Computed values

C on Si's site with added H near the interface of HfO2/SiO2 on Si0.75Ge0.25(001) strained to Si, depth 3.1 Å in Si₀.₇₅Ge₀.₂₅ from interface 1, upper Si₀.₇₅Ge₀.₂₅(001)/SiO₂ interface by HISS (remark: one site in one model; the same calculation in HSE06 missed its lab check) => ε(0/-1) − E_VBM, Si₀.₇₅Ge₀.₂₅ 0.99 eV
SiO₂ on Si₀.₇₅Ge₀.₂₅(110) pseudomorphic to Si, Si dangling bond (backed by three Si, a centre of the Pb family) near the interface, in the Si₀.₇₅Ge₀.₂₅, 1.0 Å away from interface 1 by r2SCAN (remark: one site in one model; one charge is only metastable; the same calculation in HSE06 failed its lab check on Si and SiC) => ε(+1/0) − E_VBM, Si₀.₇₅Ge₀.₂₅ -0.32 eV
V_Ge near the interface of Si₀.₇₅Ge₀.₂₅ grown pseudomorphically on Si(001), depth in Si₀.₇₅Ge₀.₂₅ = 3.4 Å relative to interface 1, first-shell neighbours 2×Ge, 2×Si by HSE06 (remark: one site in one model; one charge is only metastable; this method missed its lab check) => ε(+2/+1) − E_VBM, Si₀.₇₅Ge₀.₂₅ -0.14 eV, (+2/+1) charge transition level below the CBM of Si₀.₇₅Ge₀.₂₅ 1.05 eV, +2/+1 trap level above the silicon valence band edge 0.12 eV, thermodynamic transition level (+2/+1), energy below the conduction band minimum of Si 1.00 eV